Task: estimate the AFQMC on cohesion (against r2SCAN+rVV10) result for Ca2(O2)F2 (C2/m, #12).
Answer: ΔE_coh (AFQMC − DFT) -0.25 eV per atom

Task: estimate the AFQMC on cohesion (against r2SCAN) result for Ruddlesden–Popper Ba3Sn2O7.
Answer: ΔE_coh (AFQMC − DFT) -0.05 eV per atom

Q: What does AFQMC on cohesion (against r2SCAN) give for ZnGa2SiAs4 (I-42m)?
A: The ΔE_coh (AFQMC − DFT) is 0.05 eV per atom.

Q: What does AFQMC on cohesion (against r2SCAN) give for Ba2NF (R-3m, #166)?
A: The ΔE_coh (AFQMC − DFT) is -0.11 eV per atom.

Q: What does AFQMC on cohesion (against r2SCAN) give for Cs2KSbF6 (Fm-3m, #225)?
A: The ΔE_coh (AFQMC − DFT) is 0.02 eV per atom.

Task: estimate the AFQMC on cohesion (against r2SCAN) result for rutile GeO2 (P42/mnm).
Answer: ΔE_coh (AFQMC − DFT) 0.07 eV per atom

Q: What does AFQMC on cohesion (against r2SCAN) give for SrTiN2 (P4/nmm, #129)?
A: The ΔE_coh (AFQMC − DFT) is -0.16 eV per atom.

Q: What does AFQMC on cohesion (against r2SCAN) give for chalcopyrite BeSnAs2?
A: The ΔE_coh (AFQMC − DFT) is 0.03 eV per atom.

Task: estimate the AFQMC on cohesion (against r2SCAN) result for Li2CdGeO4 (Pmn21, #31).
Answer: ΔE_coh (AFQMC − DFT) 0.04 eV per atom

Q: What does AFQMC on cohesion (against r2SCAN) give for thortveitite-type scandium pyrogermanate?
A: The ΔE_coh (AFQMC − DFT) is 0.01 eV per atom.

Q: What does AFQMC on cohesion (against r2SCAN) give for sodium peroxide (Immm, #71)?
A: The ΔE_coh (AFQMC − DFT) is 0.02 eV per atom.

Q: What does AFQMC on cohesion (against r2SCAN) give for CaBe2N2 (I4/mcm, #140)?
A: The ΔE_coh (AFQMC − DFT) is -0.16 eV per atom.

Q: What does AFQMC on cohesion (against r2SCAN) give for α-sodium aluminate?
A: The ΔE_coh (AFQMC − DFT) is 0.03 eV per atom.

Task: estimate the AFQMC on cohesion (against r2SCAN+rVV10) result for CdGaAlS4 (I-4, #82).
Answer: ΔE_coh (AFQMC − DFT) -0.06 eV per atom

Q: What does AFQMC on cohesion (against r2SCAN) give for BaMg2O3 (P-3m1, #164)?
A: The ΔE_coh (AFQMC − DFT) is -0.07 eV per atom.

Task: estimate the AFQMC on cohesion (against r2SCAN+rVV10) result for KLi2Sb (Fm-3m, #225).
Answer: ΔE_coh (AFQMC − DFT) 0.02 eV per atom

Q: What does AFQMC on cohesion (against r2SCAN) give for Cu2InBS4 (I-42m, #121)?
A: The ΔE_coh (AFQMC − DFT) is 0.01 eV per atom.

Q: What does AFQMC on cohesion (against r2SCAN) give for scheelite-type strontium molybdate?
A: The ΔE_coh (AFQMC − DFT) is -0.03 eV per atom.

Q: What does AFQMC on cohesion (against r2SCAN+rVV10) give for KTlS (P21/m)?
A: The ΔE_coh (AFQMC − DFT) is -0.09 eV per atom.

Task: estimate the AFQMC on cohesion (against r2SCAN) result for SrSc2F8 (I-42m, #121).
Answer: ΔE_coh (AFQMC − DFT) -0.04 eV per atom

Q: What does AFQMC on cohesion (against r2SCAN) give for Be2Si2AsP3 (C2, #5)?
A: The ΔE_coh (AFQMC − DFT) is 0.04 eV per atom.

Task: estimate the AFQMC on cohesion (against r2SCAN) result for Ra2HBr2F (P4/nmm).
Answer: ΔE_coh (AFQMC − DFT) 0.04 eV per atom

Q: What does AFQMC on cohesion (against r2SCAN) give for CaBeO2 (I-42d, #122)?
A: The ΔE_coh (AFQMC − DFT) is -0.15 eV per atom.

Task: estimate the AFQMC on cohesion (against r2SCAN) result for cubic barium stannate.
Answer: ΔE_coh (AFQMC − DFT) -0.01 eV per atom

Q: What does AFQMC on cohesion (against r2SCAN) give for double perovskite Sr2ZnMoO6 (I4/m, #87)?
A: The ΔE_coh (AFQMC − DFT) is -0.04 eV per atom.

Task: estimate the AFQMC on cohesion (against r2SCAN+rVV10) result for Ga2GeTe (I-42d, #122).
Answer: ΔE_coh (AFQMC − DFT) -0.07 eV per atom

Task: estimate the AFQMC on cohesion (against r2SCAN) result for NaTl3F6 (Fm-3m).
Answer: ΔE_coh (AFQMC − DFT) 0.01 eV per atom

Task: estimate the AFQMC on cohesion (against r2SCAN) result for Ba2Ca(BO3)2 (C2/m).
Answer: ΔE_coh (AFQMC − DFT) -0.08 eV per atom